Simulation summary

hydroxylated α-cristobalite SiO$_2$(101) (single silanols, 4.9 OH/nm²), C atom (in C9H17N2O3Zr; bonded to H, 2 C and Zr; one of 5 alike) of the adsorbed product of the step O-Zr(C5H5)(NMe2)2* + O3 → O-Zr(C5H5)(NMe2)(NMeCH2-OOOH)* (earlier: ZrCp(NMe2)3 binds at O-H and loses NMe2 as HNMe2), adsorbed at a surface density of 0.61 × 10¹⁴ per cm²; r²SCAN on r²SCAN+rVV10 geometries (remark: the product may have lower forms); Bader charge of C (ground state) -0.24 e; Bader charge of C (with the core hole, counting its charge) -1.28 e; adsorbate's gain of Bader electrons with the core hole (which overstates the charge transfer) 0.11; range of the initial-state C 1s shifts over the like atoms (highest less lowest) 0.09 eV
uncovered (0001) face of ruthenium, C atom (in C12H10Mo; bonded to 2 C and Mo, and to 2 Ru of the surface; one of 2 alike) of reacted Mo(C6H6)2 (split into C12H10Mo (on Ru) and 2 × H (on Ru)), adsorbed at a surface density of 0.99 × 10¹⁴ per cm²; r²SCAN on r²SCAN+rVV10 geometries (remark: other products may be lower); Bader charge of C (ground state) -0.28 e; Bader charge of C (with the core hole, counting its charge) -1.19 e; adsorbate's gain of Bader electrons with the core hole (which overstates the charge transfer) 1.00; range of the initial-state C 1s shifts over the like atoms (highest less lowest) 0.07 eV
Mo(110) surface with a 1/2 ML (2×1) oxygen overlayer in threefold sites, C atom (in C2H5; bonded to 3 H and C) of reacted GaEt3 (split into C4H10Ga (on O) and C2H5 (on Mo)), adsorbed at a surface density of 0.89 × 10¹⁴ per cm²; r²SCAN on r²SCAN+rVV10 geometries (remark: other products may be lower); Bader charge of C (ground state) -0.01 e; Bader charge of C (with the core hole, counting its charge) -1.13 e; adsorbate's gain of Bader electrons with the core hole (which overstates the charge transfer) 0.45